Task: estimate the DFT-PBEsol result for Mg3RuPd2Sn3 (10-10) (#189) (6.6 Å thick film).
Answer: work function φ 4.3 eV

Q: What does vdW-DF3-opt1 give for the (0001) surface of Cu3In2 (P-3m1) (10.8 Å film) (remark: doubtful: it includes the strain energy of another functional's geometry)?
A: The surface formation energy is 1.0 J/m2.